Simulation summary

When the (11-20) surface of InAlSbAs (P3m1) (17.3 Å film) is calculated with HSE06, the surface energy is 0.50 J m⁻². We ran r²SCAN on C at the N position (site 2 of 4) in scandium aluminum nitride Sc$_{5}$Al$_{3}$N$_{8}$ (P2/m) (site fraction 1/16) and found that its substitution energy E$_{sub}$ is 4.30 eV. When a (0 1 0) slab of Fe$_{4}$Co intermetallic (Fmmm) (t$_{film}$ = 5.9 Å) is calculated with r²SCAN, the surface energy is 2.57 J m⁻². We ran r2SCAN+rVV10+SOC on a neutral Ge monovacancy in Y$_{2}$Ge$_{2}$Bi (P4/mbm) (calculated in a cell of 30 atoms) and found that its DOS near E$_{F}$ (about ±0.4 eV) is 0.467 states/eV per atom. When a (1 1 0) slab of Ti$_{5}$MoZn$_{4}$ intermetallic (P4/mmm) (t$_{film}$ = 6.7 Å) is calculated with r²SCAN, the DOS near E$_{F}$ (about ±0.2 eV) is 1.020 states/eV per atom. When neutral interstitial Y in yttrium indium sulfide Y$_{4}$InS$_{2}$ (P2$_{1}$/m) (calculated in a cell of 28 atoms) is calculated with BEEF-vdW, the DOS near E$_{F}$ (about ±0.4 eV) is 0.665 states/eV per atom. When Sb at the Sn position (next to 4 Ge) in Sn$_{2}$Ge$_{9}$Si (Cm) (site fraction 1/4) is calculated with r²SCAN, the a-axis lattice constant is 21.43 Å, the unit-cell edge length b is 4.111 Å, the lattice constant c is 7.160 Å, the average distance from the dopant site to its 4 nearest neighbors is 2.651 Å and the change in average atomic volume is 0.871 %. We ran MGGAC on a (10$\bar{1}$0) slab of La$_{3}$RhIn$_{3}$Sn$_{2}$ intermetallic (P$\bar{6}$2m) (t$_{film}$ = 19.9 Å) and found that its DOS near E$_{F}$ (about ±0.2 eV) is 0.453 states/eV per atom.